Calculations on Zr3V3Au2 (#155) with LDA (remark: doubtful: it includes the strain energy of another functional's geometry) yield a mixing energy relative to V3Au and Zr3Au in the Pm-3n structure of 60.80 meV atom⁻¹.